Simulation summary

r2SCAN+D3(BJ)-ATM gives Ge3P4 (P31c, trigonal) (remark: doubtful) an average ε∞ of 14.07 and a direction-averaged n(0) of 3.750.

DFT-LDA predicts that BeO2 (Pa-3, cubic) has an average ε∞ of 3.809, a direction-averaged n(0) of 1.952 and a birefringence n∥ − n⊥ relative to the optic axis of 0.000.

DFT (PBEsol) predicts that BeHg3S4 (P-43m) (remark: doubtful) has an average ε∞ of 9.902, an isotropic average of the lattice thermal conductivity tensor at room temperature of 1.427 W/m-K, a directionally averaged lattice thermal conductivity at room temperature without isotope scattering of 1.430 W/m-K and a direction-averaged n(0) of 3.147.

DFT (PBEsol) gives LaCoPoO6 (P312) (remark: doubtful) an average ε∞ of 8.800 and a direction-averaged n(0) of 2.966.